First-principles data

LDA gives uranium diantimonide (Pnma) (remark: doubtful: differences from other cells or methods may come from unequal k-meshes, smearings or other settings) a spin polarisation of the electronic states near the Fermi level of 81.22 %.

r²SCAN+D3(BJ) gives In₃Se₂S (P3m1) (at 3 GPa) a G_VRH of 22.13 GPa, a Hill-averaged Young's modulus of 57.72 GPa, a stiffness matrix element C11 of 89.28 GPa, a stiffness matrix element C12 of 37.13 GPa and a stiffness matrix element C13 of 30.25 GPa.

vdW-DF3-opt1 predicts that Ba₂Pt (R3̄m) has a DOS within ~0.2 eV of EF of 0.510 states/eV per atom and a mean Fermi velocity ⟨vF⟩ of 4.170 10⁵ m/s.

r2SCAN predicts that Zr4PbC2Se (P-6m2) (on the lattice of Zr4SnC2Se) has a calculated band gap of 0.00 eV.

LDA gives MnPdNiGa (I4̄m2) a DOS within ~0.2 eV of EF of 0.485 states/eV per atom, a mean Fermi velocity ⟨vF⟩ of 3.733 10⁵ m/s, a spin polarisation of the electronic states near the Fermi level of -22.17 %, a maximum local spin moment of 3.215 μ_B, a MAE per atom (> 0 for easy axis) of -0.148 meV/atom and a magnetocrystalline anisotropy energy per unit volume (positive values favor an easy axis) of -1.901 MJ/m³.

LDA predicts that SnPb₂STe₂ (P3̄m1) has an effective mass of electrons of 0.12 mₑ.

r2SCAN predicts that P₉Se₄S₂ (P1̄) (on the lattice of As9Se4S2) has a DOS within ~0.4 eV of EF of 0.358 states/eV per atom.

HSE06+BSE predicts that Cu₃NbS₃Se (R3m) has a binding energy E_bind of the lowest momentum-direct exciton of 0.518 eV.

CHGNet 0.3.0 (machine-learned potential) gives CrAl (Pm3̄m) (remark: not the ground state) an aggregate compressional wave velocity VP of 5.440 km/s, a transverse acoustic velocity vT in polycrystalline form of 1.960 km/s and an elastic-constant Debye temperature TD of 278.3 K.

HSE06+D3 predicts that C18H10Cl2O2S2 (P-1) (-1.5% uniaxial strain along [100]) has a longest center-to-vertex distance in the O coordination polyhedron of 1.224 Å and a mean transverse strain ε_trans of 0.521 %.

MACE-MPA-0 (machine-learned potential) predicts that chalcopyrite CdSiAs2 (I-42d) (at 2 GPa) has a volume per atom of 24.1 Å^3/atom.

PBEsol+DMFT predicts that Mn₃FePt₂Ni₆ (Pmm2) has a maximum long-time d-shell magnetic moment in the paramagnetic phase of 3.560 μ_B and a max. d-shell μ_inst of 3.721 μ_B.

v2-sregTM gives YbIrIn₅ (P4/mmm) a DOS within ~0.2 eV of EF of 0.360 states/eV per atom.

LDA predicts that CsMoTeO₆ (P312) has a DOS within ~0.2 eV of EF of 0.199 states/eV per atom.

rSCAN predicts that NaBaCoH₆ (F4̄3m) (+2.25% shear strain between [110] and [001]) has a calculated minimum direct band gap of 2.467 eV.

PBEsol predicts that EuAuTeF (P4/nmm) has a volume per atom of 20.8 Å^3/atom.

r2SCAN predicts that wolframite InTaO4 (P2/c) (+2.25% shear strain between [100] and [010]) has an E_strained − E_unstrained of 1.459 meV/atom and a shearing stress of 1.706 GPa.

TM gives ordered Al₀.₅Ga₀.₅B₂ (Fmm2) a DOS within ~0.4 eV of EF of 0.140 states/eV per atom.

r2SCAN predicts that Na2CdSiSeS3 (Cmc21) has a directional harmonic mean hole mass ⟨1/mh*⟩⁻¹ of 1.223 mₑ and a relative energy E_rel (reference: Cm ordering) of -1.138 meV/atom.

r2SCAN gives MnCoP₂ (P4/mmm) (at 6 GPa) a calculated band gap of 0.00 eV.

BEEF-vdW gives Pt₄CoCu₅ (C2/m) a volume per atom of 13.8 Å^3/atom.

rVV10 predicts that NpNi₂Ge₂ (I4/mmm) (remark: not the ground state) has a net magnetization of 0.80 μ_B/atom.

r2SCAN predicts that WCo₃ (R3̄m) has an a-axis lattice constant of 5.052 Å, a length of lattice vector c of 18.50 Å, a crystallographic density Dx of 13.18 g/cm3 and a mean nearest-neighbor separation of 2.480 Å.

r2SCAN predicts that LaPt₂Ga₂ (P4/nmm) has a volume per atom of 19.5 Å^3/atom.

MACE-MPA-0 (machine-learned potential) gives Pd2Au2Sn (P3m1) (remark: without LO-TO splitting) a highest-frequency Γ mode without LO–TO splitting of 169 cm-1.

GW (G₀W₀@PBEsol) gives C2H5N3O3 (Cc) a calculated minimum direct band gap of 6.231 eV.

optPBE-vdW predicts that Sb₅Se₂ (I4/mmm) has a volume per atom of 30.3 Å^3/atom.

MS1 predicts that Hf₄GaSe₈ (F4̄3m) (on the lattice of Hf4GaS8) has a DOS within ~0.4 eV of EF of 0.354 states/eV per atom.

MACE-MPA-0 (machine-learned potential) gives SrTiB₄ (P6/mmm) a G_VRH of 146.2 GPa, a Hill-averaged Young's modulus of 342.7 GPa, a stiffness matrix element C11 of 416.2 GPa, a stiffness matrix element C12 of 82.78 GPa, a stiffness matrix element C13 of 62.65 GPa and a stiffness matrix element C33 of 332.1 GPa.

r²SCAN+rVV10 gives HgSnSeTe (P3m1) a volume per atom of 32.5 Å^3/atom.

r2SCAN predicts that Y₄Ag₃Zn (P4/mmm) (+2% biaxial strain in the (001) plane) has a strain perpendicular to the (001) plane of -1.998 %.

rVV10 gives Ba3BiAs4 (Immm) an incompressibility of 39 GPa.